Calculations on Sb on Al's site in zinc-blende AlAs (F-43m) (neutral) with PBEsol (partly with r2SCAN force constants) + T-matrix (remark: not checked against measurements; from a small supercell, whose images affect the defect strongly) yield a lowest frequency of resonant phonon scattering, identified from phase shifts, sharp or broad of 1.3 THz. With rev-vdW-DF2//r2SCAN+rVV10, we obtain for the reaction CH3* + H* → CH4(g) (recombinative desorption) at two top atoms that face each other across a trough (Ge-CH3 and Ge-H) on otherwise H-terminated Ge(110) (1.36 nm² slab cell) (remark: r2SCAN+rVV10 missed its lab check on barriers; a state with two lone dangling bonds may have a lower, spin-polarized form) an E_act, measured from the start of the reaction coordinate of 1.88 eV and an Eb,rev referenced to the adsorbed products of 0.90 eV. Calculations on initially bare ZrN(100), after adsorbing 19.1 S per nm² (0.84 nm² cell) with r2SCAN+rVV10 (remark: a rebuilt layer, which a real surface needn't reach; the slab may be too thin) yield a mean Bader charge before modification of surface N bonded to 1 S of the added atoms of -1.94 e, a q_N from Bader analysis, averaged over surface N with 1 bonded added S, after modification of -1.61 e, an avg. N-Zr back bond length, surface before modification, intact bonds, surface N with 1 added S of 2.310 Å and a mean N–Zr back-bond length after modification, intact back bonds of surface N bonded to 1 added S of 2.247 Å. With HSE06 on r2SCAN+rVV10 geometries, we obtain for AlN (wurtzite), Ca content 16.7% and Hf content 16.7% of cation sites ((0001) film, εxx = εyy = 0%, single SQS cell (Al32Ca8Hf8N48), lowest unconstrained switching pathway found, 48 f.u. switched) a computed bandgap energy (at the transition state) of 2.86 eV. Calculations on the gas-phase dissociative electron attachment e⁻ + GeMe3(NiPr2) → GeMe2(NiPr2)⁻ + CH3 with ωB97M-V//ωB97X-D3(BJ) (remark: not checked against measurements) yield a thermodynamic threshold energy at 0 K of 1.88 eV. Calculations on Au diffusion by exchange with a vacancy in zirconium carbide (No. 225) (substitutional on the C site, paired with V_C) with PBEsol on r2SCAN geometries (remark: not checked against measurements; activation energies built on it missed their lab check) yield a migration barrier in all three dimensions of 3.38 eV and a maximum saddle-point energy of the dopant-moving jumps, with the lowest dopant–vacancy pair as zero of 2.27 eV. Calculations on a C atom (in C4H9O; bonded to O and 3 C) of reacted tBuOH (split into C4H9O (on Zr) and H (on O)) on clean monoclinic ZrO2(-111) surface (θ = 0.75 nm⁻²) with PBEsol ΔSCF on r2SCAN+rVV10 geometries (remark: not checked against measurements; other products may be lower) yield a core-level C 1s binding-energy shift (relative to C bonded to O and 3 C in gaseous tBuOH) of -0.88 eV. With r2SCAN+rVV10 with HSE06 band edges, we obtain for Ta on Al's site in GaAlSb2 (P-4m2) (an ordered alloy, in the growth that favours it most, with chemical potentials relative to the elements of -0.41 eV for Ta and -0.38 eV for Al) (remark: not checked against measurements) a ΔEf(q = +2) with the Fermi energy at the VBM of 2.66 eV, a ΔEf(q = +1) with the Fermi energy at the VBM of 2.60 eV, a ΔEf(q = 0) with the Fermi energy at the VBM of 2.90 eV, a ΔEf(q = -1) with the Fermi energy at the VBM of 4.32 eV, a ΔEf(q = -2) with the Fermi energy at the VBM of 5.95 eV and a ΔEf(q = -3) with the Fermi energy at the VBM of 7.02 eV. With CCSD(T)//ωB97X-D3(BJ), we obtain for the gas-phase dissociative electron attachment e⁻ + SiEt(OMe)3 → SiEt(OMe)2 + OCH3⁻ (remark: not checked against measurements) a thermodynamic threshold energy at 0 K of 3.79 eV. Calculations on an ordered monolayer of the alkyne C12H5F17 (R-C≡CH → RCC* + ½ H2, R = 1H,1H,2H,2H-perfluorodecyl) on unmodified aluminum (111) with BEEF-vdW on rev-vdW-DF2 geometries (remark: not checked against measurements; a thicker slab binds a little more weakly; a small difference, which magnifies errors) yield a reaction energy per additional molecule as coverage goes from 2.42 to 2.90 nm⁻² (negative if favourable) of -0.8 eV and a reaction energy per additional molecule as coverage goes from 2.90 to 3.63 nm⁻² (negative if favourable) of -1.5 eV. With ωB97M-V//ωB97X-D3(BJ), we obtain for the gas-phase protolysis Pt(CH3)3Cp + CH3SH → Pt(CH3S)(CH3)2Cp + CH4 (remark: this method missed its lab check on transition metals' reaction enthalpies) a reaction enthalpy ΔHr (298 K) of -66.8 kJ mol⁻¹, a Gibbs free energy of reaction at 100 °C and 1 bar of -51.8 kJ mol⁻¹, a Gibbs free energy of reaction at 200 °C and 1 bar of -48.0 kJ mol⁻¹, a Gibbs free energy of reaction at 300 °C and 1 bar of -44.2 kJ mol⁻¹ and a Gibbs free energy of reaction at 400 °C and 1 bar of -40.4 kJ mol⁻¹. With PBEsol, we obtain for the band of the O-H stretch of OH bonded to Si (one mode per cell) at the reacting site before the step Y-O-H* + HfCl4 → Y-O-HfCl3* + HCl (earlier: YCp3 binds at O-H and loses Cp as CpH, then H2O replaces the grafted group's Cp with OH, releasing CpH (twice)) on OH-terminated α-cristobalite SiO2(101) with 4.9 single Si-OH groups per nm² (lateral cell size 1.6 nm²) (remark: such values missed their lab check in r2SCAN+rVV10; one OH had gained or lost an atom beforehand, which the equation doesn't show) an ω_harm of 3655 cm^-1. Calculations on rock-salt BaO with 4 Ca for Ba in 16 formula units (one quasi-random cell, stress-free) with r2SCAN+rVV10 (remark: not checked against measurements) yield an E − E(0.75 rock-salt BaO + 0.25 rock-salt CaO) of 149.4 meV per formula unit. Calculations on a W atom occupying a Hf lattice site in o-hafnium oxide (No. 29) (μ_tot(q = 0) = 2 μB, μ_tot(q = -1) = 3 μB) with HISS yield a mass-weighted displacement ΔQ between charge states 0 and -1 of 4.16 amu^½ Å and a largest atomic displacement between the 0 and -1 charge states of 0.29 Å. With harmonic transition-state theory on rev-vdW-DF2, we obtain for the reaction Ti(CH3)Cl3* + Si* → Ti(CH3)Cl2* + SiCl* on Si/Ti-terminated C54-TiSi2(131) (axes a < b < c) (remark: this method missed its lab check on barriers; the barrier may be too low, as DFT didn't follow the whole path) a log₁₀(k1/s⁻¹), forward step, per site with θ = 1 for each adsorbed reactant, T = 200 °C of 3.1, a log₁₀(k1/s⁻¹), forward step, per site with θ = 1 for each adsorbed reactant, T = 300 °C of 4.9, a log₁₀(k1/s⁻¹), forward step, per site with θ = 1 for each adsorbed reactant, T = 400 °C of 6.2 and a log10 kb (s⁻¹ per site, unit coverages) at 300 °C of 4.7. With rev-vdW-DF2, we obtain for a cluster of 2 rhenium atoms on a (0001)-oriented 4H-SiC substrate passivated with one H per uppermost Si atom (lowest-energy structure found, surface reactions included) (remark: the same calculation in r2SCAN+rVV10 missed its lab check; it reacts with the surface, and a lower structure may well be missing) a cluster binding energy per atom vs. separated adatoms on the surface (positive = bound) of 1.23 eV, an energy per atom relative to the bulk metal of 3.58 eV and an E_bind per atom, free-atom reference (positive = stable) of 4.50 eV. Calculations on an interstitial N2 molecule in amorphous In-Ga-Zn oxide (In:Ga:Zn = 2:3:1) (mean over sites beside voids) with HSE06 (relaxed in HSE06) (remark: a learned potential made the glass; not checked against measurements; a lower hop is often missed; one hop doesn't show how mobile it is) yield a minimum energy barrier for one N2 hop to another site at charge 0 of 2.12 eV. With PW6B95-D3(BJ)//ωB97X-D3(BJ), we obtain for the gas-phase EtCp protonolysis (EtCp)Rh(CO)2 + CH3OH → Rh(CH3O)(CO)2 + EtCpH (EtCpH: 1-ethylcyclopentadiene) (remark: the same calculation in ωB97M-V missed its lab check on activation energies; the saddle lies below the separated products) an enthalpy of activation at 298 K (singlet pathway, from separated reactants) of 105.9 kJ mol⁻¹. With transition-state theory on RPBE, we obtain for isolated Ta(ads) at step B (triangular microfacet) of Co(0001) (remark: the same calculation in r2SCAN+rVV10 missed its lab check on barriers; the prefactor is assumed, and may be tenfold off) a step-edge exchange rate per path for adatom descent at 25 °C of 2.9e+08 s⁻¹, a step-edge exchange rate per path for adatom descent at 100 °C of 1.7e+09 s⁻¹, a step-edge exchange rate per path for adatom descent at 250 °C of 1.3e+10 s⁻¹ and a step-edge exchange rate per path for adatom descent at 400 °C of 4e+10 s⁻¹. With r2SCAN, we obtain for an O atom (bonded to 2 In and 1 Ga; to 3 In and 1 Ga without the defect; 2.87 Å from the defect) at an O vacancy with one H 4.6 Å away (charge +1; as H on metal; the missing O was bonded to 1 In and 3 Zn; the metals nearest to the vacant site are Zn at 1.9 Å, Zn at 2.3 Å, In at 2.6 Å, Zn at 2.9 Å and Ga at 3.2 Å) in amorphous phase of InGaZnO4 (270 K/ps quench) (remark: not checked against measurements; a learned potential made the glass; includes a lasting rearrangement of the glass; without the cell's charged background, about 0.2 eV higher per unit of positive charge; with the core hole its sign may differ) an O 1s binding energy shift without final-state effects, relative to the O average in the defect-free film of -0.16 eV and an initial-state O 1s core-level shift (CLS) from the same atom's binding energy in the pristine structure of -0.55 eV. Calculations on the reaction H2O(g) → O(surface) + H2(g) on initially bare GaAs(110), after adsorbing 17.7 O per nm² (1.35 nm² cell) with RPA@PBEsol//r2SCAN+rVV10 (remark: r2SCAN+rVV10 missed its lab check on metals; a rebuilt layer, which a real surface needn't reach) yield a mean ΔE_rxn from zero up to this coverage of 0.03 eV. Calculations on Zr diffusion along the coincidence interface of Mo(001) with TiN(001) (surface cell ratio 8:9, misorientation 45°, ε1 = -0.7% and ε2 = -0.7% in TiN) with PBEsol (remark: the same calculation in r2SCAN missed its lab check; an idealized interface) yield a segregation energy from the Mo lattice interior, most stable bulk site as reference (negative = stable segregation) of -1.47 eV. With ωB97X-D3(BJ), we obtain for the gas-phase reaction Hf(N(CH3)2)4 + Si(NH2)4 → Hf(N(CH3)2)3(NH2) + Si(NH2)3(N(CH3)2) (second reactant: a molecular model of an amino group; surface modeled: silicon nitride) a reacting Hf-N bond length in reactant 1 of 2.05 Å, a BO_Mayer(Hf–N) of the reacting bond in reactant 1 of 1.04, a q(Hf) (Hirshfeld, reactant 1) of 0.70 e, a Si–N interatomic distance for the bond undergoing reaction in the second reactant of 1.72 Å, a second-reactant Mayer bond order for the Si–N bond that undergoes reaction of 1.18 and a net atomic charge of Si in the second reactant from Hirshfeld analysis of 0.46 e. Calculations on a Zn atom (bonded to 4 O; 2.31 Å from the defect) at an O vacancy (charge +2; the missing O was bonded to 1 In, 1 Ga and 1 Zn; nearest metals In at 2.1 Å, Zn at 2.3 Å, Ga at 2.6 Å, Ga at 3.7 Å and Ga at 3.9 Å) in amorphous In-Ga-Zn oxide (In:Ga:Zn = 1:2:1) with r2SCAN (remark: not checked against measurements; a learned potential made the glass; without the cell's charged background, about 0.2 eV higher per unit of positive charge; with the core hole its sign may differ) yield a Zn 1s binding energy shift without final-state effects, relative to the Zn average in the defect-free film of 0.33 eV and an initial-state Zn 1s core-level shift (CLS) from the same atom's binding energy in the pristine structure of 0.66 eV. With r2SCAN, we obtain for a Ga atom (bonded to 5 O at 1.88 to 2.10 Å) in amorphous In-Ga-Zn-O (In:Ga:Zn = 1:1:4) (sample 6, generated by quenching, no defect introduced) (remark: such values missed their lab check; a learned potential made the glass) a ⁷¹Ga NMR quadrupolar coupling parameter C_Q of -7.2 MHz and an asymmetry ηQ of the quadrupole coupling tensor of 0.54. With rev-vdW-DF2, we obtain for the reaction NiCp(NO)* → Ni(Cp)* + NO* on Ni-terminated δ-Ni2Si(100) (axes b < a < c) precovered with 22.9 Ni per nm² (simulation cell of 1.05 nm² in the surface plane) (remark: this method missed its lab check on clean surfaces' barriers; the barrier may be too high, as the path starts above the reactants' lowest state; the program warned about an electronic state; only an estimate, as no saddle converged) a forward barrier Ea,fwd, referenced to the adsorbed reactant of 0.46 eV, a transition-state energy referenced to the vapor-phase reactant of -3.33 eV and a ΔΔE_TS (covered − clean, each vs. gas phase) of -1.00 eV. Calculations on an ordered monolayer of the carboxylic acid C19H38O2 (R-COOH → RCOO* + H*, R = octadecyl, H* on a surface anion) on bare rutile SnO2(110) (2.33 molecules per nm², 1 per cell) with optB88-vdW on rev-vdW-DF2 geometries (remark: not checked against measurements; sensitive to the slab's thickness) yield an energy of reaction per attached molecule starting from the unfunctionalised substrate and the gas (negative if downhill) of -4.57 eV. Calculations on an F atom (bonded to Mo, and to Mg of the surface; one of 4 alike) of intact adsorbed MoF6 on pristine MgO(100) (θ = 0.71 nm⁻²) with PBEsol ΔSCF on r2SCAN+rVV10 geometries (remark: its lab check passed, but had no case like this; a bond of the surface opens; less sure, as electrons probably drifted into a level that the hole pulls down) yield a F 1s core ionization energy (relative to the vacuum level of the surface with no adsorbate, calibrated using one experimental peak) of 689.87 eV. With transition-state theory on rev-vdW-DF2//r2SCAN+rVV10, we obtain for the reaction F* + H* → HF(g) (recombinative desorption) at the two atoms of one dimer (Ge-F and Sn-H) on 2×1-reconstructed Ge(001), otherwise H-terminated (2.56 nm² slab cell) (remark: r2SCAN+rVV10 missed its lab check on barriers) a common logarithm of the reaction rate constant over the barrier (s⁻¹) at T = 300 °C of 0.9, a common logarithm of the reaction rate constant over the barrier (s⁻¹) at T = 400 °C of 2.7 and a common logarithm of the reaction rate constant over the barrier (s⁻¹) at T = 500 °C of 4.1. With HSE06, we obtain for interstitial H near the interface of amorphous ZrO2 on amorphous Al2O3 (5.8 Å into the amorphous ZrO2 from interface 2, bonded to 1 O at charge +1, bonded to 2 Zr at charge -1, Fermi level at the VBM of amorphous ZrO2, against H2 molecules) (remark: one site in one model; the H stays a proton, with its electrons on the stack's own atoms; not checked against measurements) a defect formation energy E_f for q = 0 of 1.40 eV. With r2SCAN+rVV10 on rev-vdW-DF2 geometries, we obtain for an ordered monolayer of the thiol C12H23F3S (R-SH → RS* + H*, R = 12,12,12-trifluorododecyl, H* on a surface anion) on bare wurtzite ZnO(10-10) (2.98 molecules per nm², 1 per cell) (remark: not checked against measurements) an energy of reaction per attached molecule starting from the unfunctionalised substrate and the gas (negative if downhill) of -3.06 eV. Calculations on a Si vacancy near the interface of SiO2 on 4H-SiC(11-20) (3.8 Å into the 4H-SiC from interface 1, at a site bonded to 4 C) with HISS (remark: one site in one model; the defect moves or rebonds away from this site; the same calculation in HSE06 missed its lab check) yield an E(+2/+1) − EV in terms of the 4H-SiC valence band edge of 1.29 eV, an E(+1/0) − EV in terms of the 4H-SiC valence band edge of 2.35 eV and an E(0/-1) − EV in terms of the 4H-SiC valence band edge of 2.15 eV.